Calculated properties

| Compound | Case | Theory | Remark | E_mix (reference: InSe and GaSe sheets of the same type) [meV/atom] |
|---|---|---|---|---|
| ordered In0.5Ga0.5Se | sheet | SevenNet-l3i5 (machine-learned potential) | doubtful: the cell and its end members may not have kept one structure | 10.42 |